Calculated properties

formula, space group, system, method, softest optical mode frequency at q = 0 (negative if unstable) [cm⁻¹]
hexagonal K₅AgS₃, P6̄2m, on the lattice of K5AgSe3, PBEsol, 48.67
AuCu2Co, F-43m, -, SevenNet-l3i5 (machine-learned potential), 107.8